Computed values

## Y2ZnSe4 (Fd-3m), Li on Zn's site, in the growth that favours it most
r2SCAN+rVV10 with HSE06 band edges results
defect formation energy E^f for a mid-gap Fermi level: 0.38 eV